## Ba2LaSbO6 (C2/m)
r²SCAN results
distance to the next valence band: 0.03 eV

## Ta6W (R-3)
r²SCAN results
bulk modulus: 216 GPa

## La-In-Al compound La3In2Al (P-3m1)
r²SCAN results
nearest neighbours (La–In): 3.33 Å
nearest neighbours (La–Al): 3.35 Å

## YMg2CBi (P4/mmm)
r²SCAN results
states at Fermi level with spin-orbit coupling: 0.09 per eV per atom